## a single Re adatom on W(100)
PBEsol results
remark: the same calculation in r2SCAN+rVV10 missed its lab check on barriers
Ea for hopping along the fast-diffusion direction: 2.464 eV
activation energy for surface diffusion by hopping, second-lowest-barrier direction: 2.608 eV
Ea (exchange mechanism, adatom with surface atom): 1.835 eV

## Co/Cu(100) (single Co adatom, 0.25 ML N)
PBEsol results
remark: not checked against measurements; the adatom is metastable, as it's lower once it enters or rearranges the surface; the added element's arrangement is assumed
Ea for hopping along the fast-diffusion direction: 0.364 eV